a mean-field microkinetic model on RPBE//rev-vdW-DF2 (worse than guessing on published processes) predicts that thermal ALD of NiSi on Ni/Si-terminated NiSi(111) from Ni(iPr-amd)2, then Si3H8 (doses: 10 Pa for 2 s then 100 Pa for 10 s, with 5 s purges, iPr-amd: N,N'-diisopropylacetamidinate) (remark: this model missed its lab check; growth from the precursor alone may be false; the precursor already loosens a ligand as it lands; the model has no sink for the precursor's carbon, so any that stays limits growth; no growth of NiSi; that may be false, as this functional puts deposition too far uphill) has a net Ni growth per cycle (300 °C) of 0.00 atoms/nm², a net Si growth per cycle (300 °C) of 0.00 atoms/nm², a net Ni growth per cycle (400 °C) of 0.00 atoms/nm² and a net Si growth per cycle (400 °C) of 0.00 atoms/nm².
a mean-field microkinetic model on rev-vdW-DF2 (worse than guessing on published processes) gives thermally activated atomic layer deposition of Ni2Si via a Ni(CH2CHCH2)2–SiH2I2 pulse sequence on (100)-oriented, nickel-terminated δ-Ni2Si (unit cell with b < a < c) (doses: 10 Pa for 2 s then 100 Pa for 10 s, with 5 s purges) (remark: this model missed its lab check; growth from the precursor alone may be false; the precursor already loosens a ligand as it lands; the model has no sink for the precursor's carbon, so any that stays limits growth; some by-products' volatility is assumed; saturation is unsure, as dense layers rebuild the surface; by-products leave only because the model's crowding weakens their binding; unlimited, CVD-like growth from an endless supply of gas, off the film's composition, with solid C favoured; the amount may depend on the film's assumed reach) a net Ni growth per cycle (200 °C) of 48 atoms/nm², a net Si growth per cycle (200 °C) of 97 atoms/nm², a net Ni growth per cycle (300 °C) of 670 atoms/nm² and a net Si growth per cycle (300 °C) of 1300 atoms/nm².
a mean-field microkinetic model on RPBE//rev-vdW-DF2 (worse than guessing on published processes) predicts that thermal ALD of NiSi2 on Si-terminated NiSi2(111) from Ni(tmeda)Cl2, then Si2H6 (doses: 10 Pa for 2 s then 100 Pa for 10 s, with 5 s purges, tmeda: tetramethylethylenediamine) (remark: this model missed its lab check; growth from the precursor alone may be false; the model has no sink for the precursor's carbon, so any that stays limits growth; some by-products' volatility is assumed; the precursor may be bound too weakly, as this method favours another spin; saturation is unsure, as dense layers rebuild the surface; no growth of NiSi2; that may be false, as this functional puts deposition too far uphill) has a net Ni growth per cycle (100 °C) of 0.00 atoms/nm² and a net Si growth per cycle (100 °C) of 0.00 atoms/nm².